Relaxed structures from a DFT study of these cases:
- Nb in place of one Si atom in the top plane of the Si-terminated NbSi2(10-12) surface
- Nb in place of one Si atom 0.4 Å below the Si-terminated NbSi2(10-12) surface
- Nb in place of one Si atom 1.9 Å below the Si-terminated NbSi2(10-12) surface
- Nb in place of one Si atom 4.1 Å below the Si-terminated NbSi2(10-12) surface

They can include metastable forms, forms that only their symmetry keeps from distorting, and reference structures, such as a clean host or a free molecule. Many lattices were held, and may come from another functional. Learned potentials proposed many of the starting structures, and made any amorphous part.

A slab (25 Nb and 51 Si atoms), relaxed in rev-vdW-DF2 with the first 24 atoms held:
76
Lattice="9.6135 0 0 0 10.6258 0 0 0 23.9" pbc="T T F"
Si 1.15 6.619 5.537
Si 5.957 6.619 5.537
Si 3.553 10.208 5.5
Si 8.36 10.208 5.5
Si 2.403 2.51 5.987
Si 7.21 2.51 5.987
Si 3.657 5.579 6.362
Si 8.464 5.579 6.362
Nb 1.202 9.098 6.381
Nb 6.008 9.098 6.381
Nb 0 1.47 6.812
Nb 4.807 1.47 6.812
Nb 1.202 4.468 7.243
Nb 6.008 4.468 7.243
Si 3.657 7.987 7.262
Si 8.464 7.987 7.262
Si 2.403 0.43 7.637
Si 7.21 0.43 7.637
Si 3.553 3.358 8.124
Si 8.36 3.358 8.124
Si 1.15 6.947 8.087
Si 5.957 6.947 8.087
Si 0 9.874 8.573
Si 4.807 9.874 8.573
Si 1.254 2.302 8.928
Si 6.063 2.299 8.922
Nb 3.591 5.834 8.977
Nb 8.401 5.832 8.978
Nb 2.39 8.825 9.418
Nb 7.2 8.822 9.416
Nb 3.6 1.198 9.848
Nb 8.407 1.197 9.831
Si 1.242 4.716 9.825
Si 6.054 4.71 9.825
Si 4.796 7.803 10.218
Si 9.6 7.801 10.219
Si 1.132 0.087 10.736
Si 5.941 0.081 10.73
Si 3.557 3.694 10.68
Si 8.369 3.691 10.692
Si 2.377 6.628 11.151
Si 7.189 6.623 11.154
Nb 6.031 2.568 11.532
Nb 1.206 2.579 11.551
Si 3.649 9.692 11.575
Si 8.452 9.683 11.573
Nb 0.001 5.611 11.976
Nb 4.803 5.621 11.958
Si 8.47 1.455 12.427
Nb 1.168 8.561 12.424
Nb 5.976 8.569 12.427
Si 3.661 1.479 12.456
Si 2.378 4.551 12.774
Si 7.188 4.583 12.78
Si 8.311 7.445 13.289
Si 3.55 7.478 13.263
Si 1.193 0.394 13.362
Si 5.989 0.394 13.384
Si 4.803 3.424 13.624
Si 0.011 3.337 13.787
Nb 3.591 9.946 14.165
Nb 8.389 9.916 14.156
Si 1.155 6.466 14.33
Si 5.973 6.326 14.397
Nb 2.413 2.378 14.525
Nb 7.193 2.396 14.477
Nb 3.57 5.28 14.92
Nb 8.374 5.267 14.94
Si 6.007 8.861 15.035
Si 1.207 8.941 15.058
Si 0.053 1.341 15.31
Si 4.829 1.329 15.431
Si 1.129 4.381 15.727
Si 3.75 7.727 15.67
Si 8.711 7.705 15.683
Nb 5.593 3.77 15.99

A slab (25 Nb and 51 Si atoms), relaxed in rev-vdW-DF2 with the first 24 atoms held:
76
Lattice="9.6135 0 0 0 10.6258 0 0 0 23.9" pbc="T T F"
Si 1.15 6.619 5.537
Si 5.957 6.619 5.537
Si 3.553 10.208 5.5
Si 8.36 10.208 5.5
Si 2.403 2.51 5.987
Si 7.21 2.51 5.987
Si 3.657 5.579 6.362
Si 8.464 5.579 6.362
Nb 1.202 9.098 6.381
Nb 6.008 9.098 6.381
Nb 0 1.47 6.812
Nb 4.807 1.47 6.812
Nb 1.202 4.468 7.243
Nb 6.008 4.468 7.243
Si 3.657 7.987 7.262
Si 8.464 7.987 7.262
Si 2.403 0.43 7.637
Si 7.21 0.43 7.637
Si 3.553 3.358 8.124
Si 8.36 3.358 8.124
Si 1.15 6.947 8.087
Si 5.957 6.947 8.087
Si 0 9.874 8.573
Si 4.807 9.874 8.573
Si 1.254 2.307 8.918
Si 6.061 2.308 8.927
Nb 3.594 5.84 8.98
Nb 8.403 5.842 8.979
Nb 2.393 8.821 9.412
Nb 7.201 8.82 9.418
Nb 3.601 1.195 9.828
Nb 8.413 1.198 9.829
Si 1.249 4.723 9.82
Si 6.046 4.728 9.824
Si 4.793 7.805 10.23
Si 0.011 7.807 10.268
Si 1.14 0.066 10.727
Si 5.936 0.087 10.719
Si 3.571 3.691 10.679
Si 8.348 3.691 10.672
Si 7.184 6.628 11.149
Si 2.365 6.649 11.175
Nb 1.209 2.578 11.518
Nb 6.002 2.59 11.541
Si 3.638 9.681 11.572
Si 8.45 9.684 11.569
Nb 4.803 5.609 11.983
Nb 9.607 5.582 11.962
Si 3.683 1.452 12.41
Si 8.46 1.469 12.417
Nb 5.986 8.568 12.424
Nb 1.147 8.586 12.569
Si 2.419 4.538 12.771
Si 7.197 4.559 12.796
Si 5.973 0.406 13.313
Si 1.077 0.499 13.292
Si 8.284 7.45 13.299
Si 3.499 7.466 13.328
Si 9.598 3.361 13.662
Si 4.83 3.321 13.807
Nb 8.371 10.002 14.132
Si 1.258 6.309 14.212
Nb 3.582 9.961 14.15
Si 6.02 6.483 14.302
Nb 2.43 2.312 14.476
Nb 7.238 2.353 14.49
Nb 3.626 5.267 14.939
Nb 8.447 5.258 14.949
Si 6.048 9.066 15.088
Si 4.929 1.293 15.331
Si 1.194 9.793 15.345
Si 9.357 7.821 15.431
Nb 0.086 1.719 15.643
Si 6.016 4.419 15.711
Si 4.077 7.722 15.68
Si 1.217 4.298 15.759

A slab (25 Nb and 51 Si atoms), relaxed in rev-vdW-DF2 with the first 24 atoms held:
76
Lattice="9.6135 0 0 0 10.6258 0 0 0 23.9" pbc="T T F"
Si 1.15 6.619 5.537
Si 5.957 6.619 5.537
Si 3.553 10.208 5.5
Si 8.36 10.208 5.5
Si 2.403 2.51 5.987
Si 7.21 2.51 5.987
Si 3.657 5.579 6.362
Si 8.464 5.579 6.362
Nb 1.202 9.098 6.381
Nb 6.008 9.098 6.381
Nb 0 1.47 6.812
Nb 4.807 1.47 6.812
Nb 1.202 4.468 7.243
Nb 6.008 4.468 7.243
Si 3.657 7.987 7.262
Si 8.464 7.987 7.262
Si 2.403 0.43 7.637
Si 7.21 0.43 7.637
Si 3.553 3.358 8.124
Si 8.36 3.358 8.124
Si 1.15 6.947 8.087
Si 5.957 6.947 8.087
Si 0 9.874 8.573
Si 4.807 9.874 8.573
Si 1.255 2.306 8.933
Si 6.06 2.302 8.901
Nb 3.594 5.834 8.977
Nb 8.404 5.837 8.985
Nb 2.39 8.825 9.413
Nb 7.2 8.823 9.416
Nb 3.606 1.198 9.824
Nb 8.403 1.201 9.84
Si 1.244 4.721 9.832
Si 6.066 4.715 9.821
Si 9.598 7.808 10.221
Si 4.808 7.806 10.251
Si 1.127 0.098 10.721
Si 5.936 0.063 10.718
Si 3.572 3.673 10.726
Si 8.377 3.696 10.685
Si 2.369 6.621 11.148
Si 7.192 6.644 11.173
Nb 6.043 2.55 11.484
Nb 1.191 2.595 11.557
Si 3.643 9.701 11.558
Si 8.45 9.695 11.567
Nb 4.801 5.648 11.93
Nb 0.002 5.604 11.996
Si 3.646 1.492 12.422
Nb 1.172 8.567 12.409
Si 8.476 1.496 12.466
Nb 5.96 8.576 12.527
Si 7.205 4.535 12.79
Si 2.417 4.551 12.862
Si 5.986 0.51 13.24
Si 1.175 0.399 13.329
Si 3.468 7.452 13.296
Si 8.306 7.472 13.316
Si 0.01 3.363 13.8
Nb 4.839 3.523 13.796
Nb 3.556 9.949 14.112
Nb 8.396 9.945 14.144
Si 6.031 6.344 14.235
Si 1.19 6.49 14.32
Nb 2.416 2.332 14.525
Nb 7.257 2.374 14.617
Nb 8.428 5.318 14.968
Nb 3.596 5.399 15.093
Si 1.247 9.016 15.055
Si 6.028 9.623 15.216
Si 0.032 1.343 15.324
Si 4.841 1.294 15.34
Si 4.408 7.84 15.517
Si 1.167 4.404 15.712
Si 8.863 7.762 15.682
Si 6.094 4.514 15.905

A slab (25 Nb and 51 Si atoms), relaxed in rev-vdW-DF2 with the first 24 atoms held:
76
Lattice="9.6135 0 0 0 10.6258 0 0 0 23.9" pbc="T T F"
Si 1.15 6.619 5.537
Si 5.957 6.619 5.537
Si 3.553 10.208 5.5
Si 8.36 10.208 5.5
Si 2.403 2.51 5.987
Si 7.21 2.51 5.987
Si 3.657 5.579 6.362
Si 8.464 5.579 6.362
Nb 1.202 9.098 6.381
Nb 6.008 9.098 6.381
Nb 0 1.47 6.812
Nb 4.807 1.47 6.812
Nb 1.202 4.468 7.243
Nb 6.008 4.468 7.243
Si 3.657 7.987 7.262
Si 8.464 7.987 7.262
Si 2.403 0.43 7.637
Si 7.21 0.43 7.637
Si 3.553 3.358 8.124
Si 8.36 3.358 8.124
Si 1.15 6.947 8.087
Si 5.957 6.947 8.087
Si 0 9.874 8.573
Si 4.807 9.874 8.573
Si 1.253 2.309 8.924
Si 6.067 2.302 8.922
Nb 3.595 5.833 8.98
Nb 8.402 5.836 8.978
Nb 2.397 8.821 9.418
Nb 7.2 8.823 9.421
Nb 3.605 1.198 9.802
Nb 8.415 1.202 9.835
Si 1.237 4.725 9.826
Si 6.052 4.72 9.832
Si 4.81 7.789 10.233
Si 9.606 7.801 10.225
Si 1.133 0.091 10.704
Si 5.949 0.101 10.698
Si 3.571 3.678 10.703
Si 8.346 3.7 10.71
Si 2.389 6.61 11.175
Si 7.194 6.619 11.175
Nb 1.177 2.597 11.536
Nb 6.001 2.571 11.523
Si 3.662 9.686 11.566
Si 8.471 9.699 11.556
Nb 0.005 5.592 12.004
Nb 4.81 5.604 11.982
Si 3.513 1.448 12.328
Nb 1.192 8.573 12.412
Nb 6.005 8.606 12.44
Si 8.488 1.499 12.452
Si 2.483 4.503 12.822
Si 7.121 4.535 12.867
Si 1.154 0.38 13.309
Si 6.044 0.464 13.281
Si 3.547 7.479 13.301
Si 8.35 7.482 13.288
Si 0.029 3.39 13.773
Nb 4.814 2.865 14.036
Nb 3.603 9.997 14.145
Nb 8.387 9.952 14.139
Si 5.998 6.482 14.247
Si 1.228 6.503 14.304
Nb 2.338 2.326 14.525
Nb 7.361 2.348 14.644
Nb 8.458 5.353 14.944
Nb 3.659 5.307 14.967
Si 1.257 9.02 15.05
Si 6.03 9.032 15.104
Si 0.097 1.32 15.346
Si 5.335 0.812 15.621
Si 1.198 4.436 15.698
Si 6.095 4.486 15.693
Si 4.027 7.74 15.705
Si 8.825 7.777 15.682

A slab (25 Nb and 51 Si atoms), relaxed in rev-vdW-DF2 with the first 24 atoms held:
76
Lattice="9.6135 0 0 0 10.6258 0 0 0 23.9" pbc="T T F"
Si 1.15 6.619 5.537
Si 5.957 6.619 5.537
Si 3.553 10.208 5.5
Si 8.36 10.208 5.5
Si 2.403 2.51 5.987
Si 7.21 2.51 5.987
Si 3.657 5.579 6.362
Si 8.464 5.579 6.362
Nb 1.202 9.098 6.381
Nb 6.008 9.098 6.381
Nb 0 1.47 6.812
Nb 4.807 1.47 6.812
Nb 1.202 4.468 7.243
Nb 6.008 4.468 7.243
Si 3.657 7.987 7.262
Si 8.464 7.987 7.262
Si 2.403 0.43 7.637
Si 7.21 0.43 7.637
Si 3.553 3.358 8.124
Si 8.36 3.358 8.124
Si 1.15 6.947 8.087
Si 5.957 6.947 8.087
Si 0 9.874 8.573
Si 4.807 9.874 8.573
Si 1.254 2.308 8.935
Si 6.057 2.308 8.938
Nb 3.593 5.832 8.974
Nb 8.394 5.827 8.966
Nb 7.177 8.815 9.334
Nb 2.39 8.838 9.414
Nb 3.601 1.198 9.842
Si 1.237 4.718 9.83
Si 6.048 4.728 9.829
Nb 8.396 1.233 9.86
Si 4.785 7.806 10.217
Si 9.609 7.799 10.202
Si 1.115 0.106 10.733
Si 5.952 0.083 10.728
Si 3.556 3.7 10.702
Si 8.357 3.716 10.716
Si 2.382 6.611 11.142
Si 7.209 6.68 11.146
Nb 1.207 2.602 11.56
Nb 6.01 2.606 11.562
Si 3.632 9.708 11.564
Nb 8.307 9.623 11.708
Nb 4.807 5.618 11.981
Nb 9.61 5.626 11.986
Nb 1.188 8.543 12.427
Si 3.675 1.486 12.453
Si 8.446 1.547 12.501
Nb 5.907 8.555 12.476
Si 2.392 4.567 12.803
Si 7.185 4.579 12.817
Si 3.495 7.46 13.303
Si 1.154 0.38 13.389
Si 6.046 0.413 13.381
Si 8.317 7.496 13.365
Si 4.8 3.365 13.805
Si 9.61 3.38 13.799
Nb 3.573 9.954 14.145
Si 1.185 6.495 14.324
Si 5.976 6.5 14.338
Nb 8.394 9.985 14.378
Nb 2.399 2.376 14.502
Nb 7.191 2.418 14.564
Nb 8.411 5.343 14.95
Nb 3.591 5.323 14.953
Si 1.254 8.972 15.091
Si 5.982 9.011 15.127
Si 0.06 1.41 15.339
Si 4.852 1.35 15.312
Si 1.181 4.419 15.698
Si 5.964 4.439 15.714
Si 3.94 7.762 15.696
Si 8.782 7.75 15.758
